| compound | space group | case | method | remark | result |
|---|---|---|---|---|---|
| TiV4Nb | F-43m, cubic | - | HSE06 | - | lowest zone-center optical phonon frequency (negative if imaginary) -93.92 cm-1 |
| K2AuCuSe2 | C2/m, monoclinic | - | PET-OMAD-S+D3(BJ) (machine-learned potential) | - | lowest zone-center optical phonon frequency (negative if imaginary) 17.80 cm-1 |
| Ba2N (dibarium nitride) | R-3m, rhombohedral | - | rev-vdW-DF2 | - | lowest zone-center optical phonon frequency (negative if imaginary) 63.17 cm-1 |
| CsScH2P2O8 | P2_1/c, monoclinic | +3% uniaxial strain parallel to [100] | PBEsol | - | lowest zone-center optical phonon frequency (negative if imaginary) 32.60 cm-1; average electronic part of the relative permittivity 2.915; orientationally averaged refractive index in the long-wavelength limit 1.707 |
| C12H32N2Se9 | C2, monoclinic | - | rVV10 | - | lowest zone-center optical phonon frequency (negative if imaginary) 23.99 cm-1 |
| C6F8O4 | P-1 | at 3 GPa | HSE06+D3(BJ) | - | lowest zone-center optical phonon frequency (negative if imaginary) 64.45 cm-1 |
| AsGaO2S | P4mm, tetragonal | - | MACE-MPA-0 (machine-learned potential) | - | lowest zone-center optical phonon frequency (negative if imaginary) -194.1 cm-1 |
| Sr2Ca2Sb2S | I4/mmm, tetragonal | - | PBEsol | - | lowest zone-center optical phonon frequency (negative if imaginary) 50.30 cm-1 |
| WCoSi | F-43m, cubic | - | r2SCAN | - | lowest zone-center optical phonon frequency (negative if imaginary) 248.7 cm-1 |
| Ba2PtCoSb2 | P-6m2, hexagonal | - | r2SCAN | doubtful | lowest zone-center optical phonon frequency (negative if imaginary) -284.5 cm-1 |
| Mo2Sb3 | R-3c, rhombohedral | - | MACE-MPA-0 (machine-learned potential) | - | lowest zone-center optical phonon frequency (negative if imaginary) 61.62 cm-1 |
| BaAu2P2 | I4/mmm, tetragonal | - | PET-OMat-S (machine-learned potential) | - | lowest zone-center optical phonon frequency (negative if imaginary) -59.74 cm-1 |
| Li8Ge | I4/mmm, tetragonal | - | PET-OMAD-S (machine-learned potential) | - | lowest zone-center optical phonon frequency (negative if imaginary) 101.8 cm-1 |
| LaMgPS | R-3m | - | PET-MAD-S 1.6 (machine-learned potential) | - | lowest zone-center optical phonon frequency (negative if imaginary) 62.72 cm-1 |
| Ag6Si | R-3m, rhombohedral | - | SevenNet-l3i5 (machine-learned potential) | - | lowest zone-center optical phonon frequency (negative if imaginary) 29.49 cm-1 |
| Co2NiIn2 | R3m, rhombohedral | - | PET-OMat-S (machine-learned potential) | - | lowest zone-center optical phonon frequency (negative if imaginary) 111.4 cm-1 |
| MgScZn | P4/nmm, tetragonal | - | PBEsol | - | lowest zone-center optical phonon frequency (negative if imaginary) 89.90 cm-1 |
| C10H12N2 | Cc | at 2 GPa | rVV10 | doubtful: the cell isn't fully relaxed | lowest zone-center optical phonon frequency (negative if imaginary) 15.02 cm-1 |
| Hf2Co3Fe | R-3m | - | SevenNet-l3i5 (machine-learned potential) | - | lowest zone-center optical phonon frequency (negative if imaginary) 100.5 cm-1 |
| Na4UO5 | I4/m, tetragonal | +2.25% strain along the [001] axis, no transverse cell relaxation | PBEsol | - | lowest zone-center optical phonon frequency (negative if imaginary) 108.4 cm-1; average electronic part of the relative permittivity 3.490; orientationally averaged refractive index in the long-wavelength limit 1.868; extraordinary minus ordinary refractive index 0.109 |
| Sn4NO | I41md | - | PET-OMat-S (machine-learned potential) | - | lowest zone-center optical phonon frequency (negative if imaginary) -71.57 cm-1 |
| Co2NiAgAl4 | Pmm2 | - | PBEsol | - | lowest zone-center optical phonon frequency (negative if imaginary) 47.89 cm-1 |
| Hf3Pt | Pm-3n, cubic | - | MACE-MPA-0 (machine-learned potential) | - | lowest zone-center optical phonon frequency (negative if imaginary) 16.13 cm-1 |
| Pb3Sn3S4Se2 | P3m1, trigonal | - | MACE-MPA-0 (machine-learned potential) | - | lowest zone-center optical phonon frequency (negative if imaginary) 10.25 cm-1 |